Calculated properties

a fit to the RPA's screening (on r2SCAN's bands) gives TaAgRb2S4 [Fddd] a screening parameter μ of 1.22 Å⁻¹.
a fit to the RPA's screening (on r2SCAN's bands) gives Nb3InO9 [P2_1] a screening parameter μ of 1.40 Å⁻¹.
a fit to the RPA's screening (on r2SCAN's bands) gives chalcopyrite AlAgSe2 a screening parameter μ of 1.21 Å⁻¹.
a fit to the RPA's screening (on r2SCAN's bands) gives GaGeSe [R-3m] a screening parameter μ of 1.19 Å⁻¹.
a fit to the RPA's screening (on r2SCAN's bands) gives monoclinic NbAlO4 [C2/m] a screening parameter μ of 1.39 Å⁻¹.
a fit to the RPA's screening (on r2SCAN's bands) gives SnHfO4 [Cmmm] a screening parameter μ of 1.45 Å⁻¹.
a fit to the RPA's screening (on r2SCAN's bands) predicts that SnCd2S4 [I-42m] has a screening parameter μ of 1.20 Å⁻¹.
a fit to the RPA's screening (on r2SCAN's bands) gives VScO4 [P2/c] a screening parameter μ of 1.48 Å⁻¹.
a fit to the RPA's screening (on r2SCAN's bands) predicts that SnGa8Si7O28 [P1] has a screening parameter μ of 1.42 Å⁻¹.
a fit to the RPA's screening (on r2SCAN's bands) gives Ga6Ba5O14 [Cmc2_1] a screening parameter μ of 1.34 Å⁻¹.
a fit to the RPA's screening (on r2SCAN's bands) predicts that chalcopyrite CdSnP2 [I-42d] has a screening parameter μ of 1.19 Å⁻¹.
a fit to the RPA's screening (on r2SCAN's bands) predicts that Zn4CdTe5 [I-4] has a screening parameter μ of 1.16 Å⁻¹.
a fit to the RPA's screening (on r2SCAN's bands) gives ZnMgO2 [P3m1] a screening parameter μ of 1.36 Å⁻¹.
a fit to the RPA's screening (on r2SCAN's bands) predicts that Bi2GeO5 [Cmc2_1] has a screening parameter μ of 1.33 Å⁻¹.
a fit to the RPA's screening (on r2SCAN's bands) gives CaSr2P2 [Pnma] a screening parameter μ of 1.17 Å⁻¹.
a fit to the RPA's screening (on r2SCAN's bands) gives Zn2HgTe3 [Cc] a screening parameter μ of 1.15 Å⁻¹.
a fit to the RPA's screening (on r2SCAN's bands) gives Ag2HfTeO6 [R3] a screening parameter μ of 1.41 Å⁻¹.
a fit to the RPA's screening (on r2SCAN's bands) gives GeSi7 [P-43m] a screening parameter μ of 1.22 Å⁻¹.
a fit to the RPA's screening (on r2SCAN's bands) gives In2Ga4O9 [C2/m] a screening parameter μ of 1.41 Å⁻¹.
a fit to the RPA's screening (on r2SCAN's bands) gives In2GeSe [I-42d] a screening parameter μ of 1.14 Å⁻¹.
a fit to the RPA's screening (on r2SCAN's bands) gives GaIn3O6 [Ia-3] a screening parameter μ of 1.41 Å⁻¹.